{"compound": "α-quartz SiO₂", "system": "potassium at an interstitial site, μ_tot(q = +1) = 0 μB, μ_tot(q = 0) = 1 μB", "method": "r2SCAN meta-GGA", "remark": "one charge is never the lowest (negative U); one vibration describes it poorly; such barriers missed their lab check, and real ones can be far lower", "classical barrier to hole trapping by the defect in charge state 0, from configuration-coordinate curves [eV]": 2.03}
{"compound": "monoclinic HfO2", "space_group": "P21/c", "system": "P on O's site, on the O site with 3 Hf neighbours at a mean 2.08 Å, net spin 0 μB at charge +7 and 1 μB at charge +6", "method": "HISS", "remark": "it has rearranged away from the named sites; one charge is never the lowest (negative U); an unsure charge correction; the host also self-traps holes; such barriers missed their lab check, and real ones can be far lower", "classical barrier to hole trapping by the defect in charge state +6, from configuration-coordinate curves [eV]": 0.11, "Marcus-theory energy barrier to hole capture, initial charge +6 [eV]": 0.23}
{"compound": "β-Si₃N₄", "system": "iridium at an interstitial site, μ_tot(q = +1) = 2 μB, μ_tot(q = 0) = 1 μB", "method": "HISS", "remark": "from an extrapolated curve; such barriers missed their lab check, and real ones can be far lower", "classical barrier to hole trapping by the defect in charge state 0, from configuration-coordinate curves [eV]": 1.30}
{"compound": "β-Ga₂O₃", "space_group": "C2/m, No. 12", "system": "substitutional iron impurity at the gallium site, 6-fold O-coordinated Ga site, mean distance 2.00 Å, total magnetic moment 4 μB for q = +1 and 5 μB for q = 0", "method": "HISS", "remark": "the spin is unsure; such barriers missed their lab check, and real ones can be far lower", "classical e⁻ capture barrier (CCD curve crossing, q_initial = +1) [eV]": 1.61}
{"compound": "diamond cubic Si", "system": "chlorine substitutional, μ_tot(q = +1) = 0 μB, μ_tot(q = 0) = 1 μB", "method": "HSE06 hybrid DFT", "remark": "the spin is unsure; may be a broken-symmetry spin state; from an extrapolated curve; such barriers missed their lab check, and real ones can be far lower", "classical barrier to hole trapping by the defect in charge state 0, from configuration-coordinate curves [eV]": 1.90}
{"compound": "wurtzite GaN", "space_group": "P63mc", "system": "Mo on Ga's site, net spin 1 μB at charge +2 and 2 μB at charge +1", "method": "HISS", "remark": "such barriers missed their lab check, and real ones can be far lower", "classical e⁻ capture barrier (CCD curve crossing, q_initial = +2) [eV]": 1.49, "electron capture barrier from Marcus theory (initial charge state +2) [eV]": 1.35, "Marcus-theory energy barrier to hole capture, initial charge +1 [eV]": 0.15}
{"compound": "4H-SiC", "system": "carbon–silicon divacancy (V(C)–V(Si)), at the h site of Si and the k site of C, spin moment 1 μB in charge state +1 and 2 μB in charge state 0", "method": "DD-r²SCAN", "remark": "the spin is unsure; may be a broken-symmetry spin state; such barriers missed their lab check, and real ones can be far lower", "classical barrier to hole trapping by the defect in charge state 0, from configuration-coordinate curves [eV]": 0.92, "Marcus-theory energy barrier to hole capture, initial charge 0 [eV]": 0.88}
{"compound": "ZnGaInO₄", "space_group": "P2/m, No. 10", "system": "oxygen-site vacancy, cation-ordered structure, O site coordinated by 3 In + 1 Zn, average distance 2.12 Å, total magnetic moment 0 μB for q = +2 and 1 μB for q = +1, metastable configuration for q = +2", "method": "HISS", "remark": "one charge is never the lowest (negative U); such barriers missed their lab check, and real ones can be far lower", "classical barrier to hole trapping by the defect in charge state +1, from configuration-coordinate curves [eV]": 1.22}
{"compound": "baddeleyite (ZrO₂)", "system": "oxygen-site vacancy, 3-fold Zr-coordinated O site, mean distance 2.09 Å, total magnetic moment 0 μB for q = +2 and 1 μB for q = +1", "method": "DD-r²SCAN", "remark": "the host also self-traps holes; such barriers missed their lab check, and real ones can be far lower", "classical barrier to hole trapping by the defect in charge state +1, from configuration-coordinate curves [eV]": 2.00, "Marcus-theory energy barrier to hole capture, initial charge +1 [eV]": 1.73}